With r²SCAN, we obtain for Cr2GeC [No. 63] an average volume per atom of 12.0 Å3/atom.

With r²SCAN, we obtain for ordered Hf0.5Ti2.5N2 [No. 12] a total magnetic moment per atom of 0.00 μB per atom.

Calculations on a (110) slab of full-Heusler Co2FeAl with learned potential, on a structure that it relaxed and DFT didn't yield a MLIP adsorption energy of NH2 at the MLIP-relaxed geometry, without DFT relaxation of -0.52 eV, a MLIP adsorption energy of NH3 at the MLIP-relaxed geometry, without DFT relaxation of -0.80 eV and a MLIP adsorption energy difference (NH2 minus NH3) on an MLIP-relaxed structure without DFT relaxation of 0.28 eV.

With r²SCAN, we obtain for a (011) slab of Zr4AlC2 [No. 63] a specific surface energy of 2.05 J/m2.

With HSE06, we obtain for Ca2MoO4 [No. 55] (remark: the magnetic order is undecided) a maximum local moment m_max of 1.08 μB, a Js of 0.26 T and an E(lowest non-FM order) − E(FM) of 1 meV per magnetic atom.

With r²SCAN, we obtain for Fe2Sb [No. 164] an average volume per atom of 15.8 Å3/atom.

With r²SCAN+U, we obtain for orthorhombic Fe2W3O12 a volumetric mass density of 4.98 g cm⁻³ and an energy relative to competing phases of 44 meV per atom. Experiment gives Fe2W3O12 (tetragonal) a density of 7150 kg/m³, or 7.15 g/cm³.

With r²SCAN, we obtain for a (10-11) slab of Ta8Ir8Cu3Ga3Sn5 [No. 160] (remark: may be polar) a specific surface energy of 1.87 J/m2.

With r²SCAN, we obtain for a (107) slab of TaW4 [No. 139] a specific surface energy of 3.74 J/m2.

With r²SCAN, we obtain for LaPt3Be2 [No. 65] an average volume per atom of 16.4 Å3/atom.

With r²SCAN+rVV10, we obtain for a (103) slab of BaPd2Bi2 [No. 11] a specific surface energy of 0.81 J/m2.

Calculations on a (201) slab of RhPtGe4 [No. 123] with r²SCAN yield a specific surface energy of 0.89 J/m2.

With r²SCAN, we obtain for CaMg4ZnN4 [No. 162] a total magnetic moment per atom of 0.00 μB per atom.

Calculations on a neutral missing tellurium atom (V_Te) in Tm11Sb2Te20 [No. 10] (Te-rich regime) with r²SCAN yield a formation energy E_f of 0.27 eV.

Calculations on MgPtGe [No. 189] with GGA-PBEsol yield a heat of formation of -0.64 eV/atom.

With r²SCAN, we obtain for Sr5Ge2Te2 [No. 64] (elements: metals) a lowest formation energy of an AB + BA antisite defect pair of 1.91 eV.

With the study of a defect in HSE06 (with r²SCAN's lattice and size correction), we obtain for an interstitial hydrogen atom (H_i) in Cs4Nb4Mo3O14 [No. 174] a donor level below the CBM (HSE06) of 1.42 eV, an EA − E_VBM of the defect (HSE06) of 0.29 eV, a HSE06 trap depth of the deepest defect level, relative to the nearest band edge of 0.29 eV and an E_f(H_i⁺, EF = E_VBM) from HSE06 referenced to H2(g) of 2.12 eV.

Calculations on Ti4MoSi4 [No. 92] with r²SCAN yield a mean E_vac for a set of vacancies of 1.98 eV.

With r²SCAN, we obtain for CaLa2Mg3Ag3As6 [No. 157] an average volume per atom of 23.4 Å3/atom.

Calculations on Ba7Ir2O12 [No. 155] with r²SCAN yield a maximum local moment m_max of 0.81 μB, a Js of 0.00 T and an E(lowest non-FM order) − E(FM) of -3 meV per magnetic atom.

With r²SCAN, we obtain for Ti3ZnGa8 [No. 123] a total magnetic moment per atom of 0.00 μB per atom.

Calculations on a (010) slab of ordered RbIrPtGe0.5Si0.5As [No. 5] with GGA-PBEsol yield a specific surface energy of 0.33 J/m2.

With HSE06, we obtain for CaBe2(NH3)2F6 [P-3] a computed minimum direct band gap of 8.80 eV.

Calculations on CaAgSF [No. 49] with r²SCAN+rVV10 yield an energy relative to competing phases of 12 meV per atom.